Computed values

formula & space group & system & theory & remark & result \\
\hline
gaseous FeO & - & name: iron monoxide & ωB97M-V//ωB97X-D3(BJ) & - & ground state multiplicity M 5 \\
gaseous PO2I & - & name: iododioxophosphorus & B2GP-PLYP-D3(BJ)//ωB97X-D3(BJ) & not checked against measurements & ionization energy without geometry relaxation 10.85 eV; IE_ad 10.61 eV; vertical electron affinity 0.95 eV; EA_ad 2.36 eV; vertical detachment energy of the anion 3.33 eV \\
pristine Ru(0001) & - & reaction Hf(OtBu)4 → C16H35HfO4* + H* (by C-H scission; Hf(OtBu)4 = tetrakis(tert-butoxo)hafnium) at a full inhibitor layer of acetic acid (bound by AcOH → C2H3O2* + ½ H2; 7.6 per nm²), 10 Pa gas pressure, 1.57 nm² cell & transition-state theory on optB88-vdW//r²SCAN+rVV10 & not checked against measurements; from a constrained structure, not a true saddle; the final products' energy is unknown; the inhibitors move aside, over an unknown barrier; with estimated vibrations & log10 of the net rate per site in s⁻¹ at 150 °C, ignoring competing reactions -51.0; log10 of the net rate per site in s⁻¹ at 250 °C, ignoring competing reactions -42.4; log10 of the net rate per site in s⁻¹ at 350 °C, ignoring competing reactions -36.5 \\
β-Si3N4(0001) with 6.0 NH2 and 6.0 NH per nm² & - & gain peak (mostly the free N-H stretch of hydrogen-bonded NH2 bonded to Hf and Si) in the infrared difference spectrum (after less before, reacting groups only, field normal to the surface, 20 cm-1 line width) of the step N-HfCl3* + NH3 → N-HfCl2(NH2)* + HCl (earlier: HfCl4 binds at N-H and loses Cl as HCl), 1.5 nm² cell & r²SCAN+rVV10 & not checked against measurements; the product may have lower forms & IR band strength gained per cell, quoted for a single line with the same peak height 14 km/mol \\
e + MnH(CO)2 → H + Mn(CO)2+ + 2e (dissociative ionization, gas phase) & - & - & CCSD(T)//ωB97X-D3(BJ) & not checked against measurements; a ground state's spin is unsure & thermodynamic threshold (T = 0 K) 9.03 eV \\
first intermediate in the aqueous cleavage of the Si-Si bond of Si(OH)-Si across the dimer of a nine-atom cage cut from Si(100) and capped with H (a cluster model of silicon) by HF2⁻ & - & 3 further explicit waters, etchant at 1 mol/L, associative path; at this point: adduct & ωB97M-V/SMD//B3LYP-D4 & - & Si–Si(leaving group) Wiberg bond index 0.90; IAO charge on the central Si atom 0.78 e; IAO-derived partial atomic charge on the Si being displaced -0.02 e; Wiberg index of the Si–F bond just formed 0.31 \\
Ru atom dissolved interstitially in amorphous Ga2O3 & - & q = +3, midgap Fermi level, mean over the most stable site in each supercell & HSE06 on r²SCAN geometries & not checked against measurements; a learned potential made the glass & dissolution energy with respect to a free Ru atom -6.27 eV \\
pristine Cu(111) & - & bis(ethylcyclopentadienyl)ruthenium adsorbed on a full inhibitor layer of HCOOH (bound by HCOOH → CHO2* + ½ H2; 6.7 per nm²), simulation cell cross-section 1.48 nm² & transition-state theory on rev-vdW-DF2//r²SCAN+rVV10 & not checked against measurements; with estimated vibrations & molecular desorption activation energy from the local Arrhenius slope at 250 °C 0.73 eV; log10 of the molecular desorption rate constant in s⁻¹ at 150 °C 9.5; log10 of the molecular desorption rate constant in s⁻¹ at 250 °C 11.2; log10 of the molecular desorption rate constant in s⁻¹ at 350 °C 12.3 \\
titanium (Ti) & P6_3/mmc & tensile axis ∥ [0001], all other σij = 0 & RPBE & in r2SCAN the structure is unstable, or nearly so, even before it's strained; sensitive to the electronic smearing & true tensile stress at 15% strain 14.2 GPa; true tensile stress at 17.5% strain 14.8 GPa; true tensile stress at 20% strain 15.7 GPa; true tensile stress at 22.5% strain 16.8 GPa; true tensile stress at 25% strain 18.0 GPa; true tensile stress at 27.5% strain 19.1 GPa \\
the aqueous cleavage of the Ti-O bond of TiF3-OTi(OH)3 (a cluster model of TiO2) by F⁻ & - & 3 further explicit waters, etchant at 1 mol/L, a path on which the metal first binds the new group & PBE0-D3(BJ)/SMD//B3LYP-D4 & this method missed its lab check; the change with temperature is unreliable; the metal has fewer neighbors than in many solids, so may react far more easily than its film; the metal may hold too few waters; ωB97M-V's barriers on metals are below measured ones; forms with a further bridge, which can be much lower, were left out & log10(k_Eyring/s⁻¹) per bond at 80 °C with 1 mol/L etchant 6.1 \\
Ti(NH2)F4 adsorbate on the N/Ti-terminated TiN(100) facet & - & - & rev-vdW-DF2 & - & net Bader charge of the adsorbate -1.07 e; work function change upon adsorption at one adsorbate per 1.07 nm² 1.30 eV; top harmonic vibrational frequency of the adsorbed species 3450 cm⁻¹ \\
Pca2_1 Hf0.5Zr0.5O2 (110) slab in vacuum (8 cation layers) & - & polarization along c, alternating Hf/Zr cation planes, biaxially strained by +3%, bare surfaces & r²SCAN+rVV10 & not checked against measurements & cation layer 1 effective coordination number (layers numbered from the surface, mean of top and bottom) 5.1; cation layer 2 effective coordination number (layers numbered from the surface, mean of top and bottom) 6.3; cation layer 3 effective coordination number (layers numbered from the surface, mean of top and bottom) 6.7; cation layer 4 effective coordination number (layers numbered from the surface, mean of top and bottom) 6.6 \\